Calculated properties

According to r²SCAN+rVV10 with HSE06 band edges, In on Cd's site in MgHgCd2S4 (I-42m) (in the growth that favours it most) has a formation energy with the Fermi level at midgap of -0.23 eV.

At the HSE level, interstitial H in BaAl4S7 (Pmn21) shows a transition level ε(-/+) measured from the VBM of 2.37 eV and a transition level ε(-/+) measured down from the CBM of 1.78 eV.

According to r²SCAN, a neutral Cu vacancy in LaCuW2O8 (P-1) (Cu-rich) has a defect formation energy (no ionic relaxation) of 0.18 eV.

According to r²SCAN, a Na3MgHP2O8(0 1 0) slab (P-1, No. 2) (top layer half a plane of NaMg, then 2 O, from the bulk band edges) has a conduction band minimum below the vacuum level of 0.21 eV.

At the HSE level, a vacancy on the N sublattice paired with substitutional S on the N site in c-BN (remark: S_N–v_N(0) can rearrange into a lower defect; S_N–v_N can rearrange into a lower defect; v_N can rearrange into a lower defect) shows a binding energy of the complex for S_N^+ + V_N^- → (S_N–V_N)^0 (energy cost of separating the pair) of 2.29 eV.

According to r²SCAN, the (100) surface of tetragonal spinel LiZnNbO4 (P4322) (ending in half a plane of Li over 2 O) has an offset of occupied surface levels above the VB edge of 0.12 eV and a direction-averaged surface stress (tensile positive) of 0.2 N/m.

According to r²SCAN, a Zn2SiO4(11-20) slab (R-3, No. 148) (top layer half a plane of O, then 2 O and Zn2Si) has a surface energy of 1.14 J m-2.

At the r²SCAN level, a 3R-AgNiO2(01-12) slab (R-3m, No. 166) (top layer O, then AgNi) shows an on-site magnetic moment μ of the outermost Ni atoms of 0.85 μB.

According to HSE, the (001) surface of InWO4 (P21/c) (ending in O over O and InW, from the bulk band edges) has a conduction band minimum below the vacuum level of 4.26 eV.

At the DD-RSH-CAM level, substitutional Ba on the K site in potassium gold phosphide (K2AuP) (Cmcm, No. 63) shows a transition level ε(0/+) measured from the VBM of 1.91 eV and a transition level ε(0/+) measured down from the CBM of 0.04 eV.

According to r²SCAN, an intermetallic SrCaPd2Sn4(1 0 0) slab (Amm2, No. 38) (top layer half a plane of SrPd, then Sn) has a surface energy of 0.88 J m-2.

At the HSE level, the (001) surface of GdLuO3 (Pnma) (ending in 2 O over O, from the bulk band edges) shows an ionization potential (IP) of 6.42 eV.

At the r²SCAN level, Bi at infinite dilution in intermetallic NiPtZn3Sn2 (P63/mmc, No. 194) (remark: it replaces Sn) shows a dissolution enthalpy under solute-saturated conditions of 0.60 eV and a volume change of 5.4 Å³ per solute atom.

According to r²SCAN with HSE06 band edges, interstitial H in Au3SnP7 (P21/m) (in the growth that favours it most) has a formation energy E_f of the defect with charge +1 for a Fermi level at the top of the valence band of 1.30 eV, a formation energy E_f of the defect with charge 0 for a Fermi level at the top of the valence band of 1.76 eV and a formation energy E_f of the defect with charge -1 for a Fermi level at the top of the valence band of 2.23 eV.

According to r²SCAN, a randomly substituted solid solution of Nb0.75Ti2.25Se4 (P63/m, No. 176) has an alloy formation energy relative to the end members of 10.5 meV atom⁻¹, a symmetric Margules parameter W of 0.130 eV per shared site, a volumetric mass density of 5.36 g/cm^3 and a unit-cell volume increase over the Vegard value of -0.1 %.

According to r²SCAN+rVV10 with HSE06 band edges, Ba on Mg's site in BaMg2P2 (P-3m1) (in the growth that favours it most) has a formation energy E_f of the defect with charge +1 for a Fermi level at the top of the valence band of 1.69 eV and a formation energy E_f of the defect with charge 0 for a Fermi level at the top of the valence band of 1.79 eV.